Calculations on ordered SnPtS3.5Se0.5 (Cm) (ε_[100] = +3%, uniaxial) with PBE+D3(BJ) yield an average electron effective mass of 0.51 m_0.
With PBE, we obtain for Sr2TiSnO6 (P4/mmm) a mean atomic volume of 13.1 Å³ per atom.
Calculations on ordered YTa0.5Nb0.5O4 (C222) (under an applied pressure of 1.5 GPa) with PBE yield a maximum distance from O to its first-shell neighbors of 2.157 Å and a ΔV/V_0 of -0.949 %.
With PBE, we obtain for SnBeSe2 (R-3m) (remark: doubtful) a G_VRH of 32.79 GPa, a modulus of elasticity (Hill average) of 84.95 GPa, a stiffness matrix element C11 of 99.39 GPa, a stiffness matrix element C12 of 37.14 GPa, a stiffness matrix element C13 of 59.63 GPa and a stiffness matrix element C33 of 127.4 GPa.
Calculations on Hf2ZrNbO8 (Amm2) (+0.5% biaxial strain in the (010) plane) with rev-vdW-DF2 (remark: doubtful: the average over energy may be far from the value at the Fermi level itself, and can even change the other way) yield a density of electronic states g(E) within roughly 0.4 eV on either side of the Fermi level of 0.303 states/eV per atom.
Calculations on WMo3N2 (C2/m) with r2SCAN+rVV10 yield a density of electronic states g(E) within roughly 0.4 eV on either side of the Fermi level of 0.544 states/eV per atom.
With optB88-vdW, we obtain for Ta2NbMoSe8 (Imm2) ((010)-plane biaxial strain: +3.6%) (remark: doubtful) a density of electronic states g(E) within roughly 0.4 eV on either side of the Fermi level of 0.595 states/eV per atom.
Calculations on MoW3S8 (R3m) (-2.25% biaxial strain in the (0001) plane) with PBE+D3(BJ) yield a strain component in the direction normal to (0001) of 1.160 %.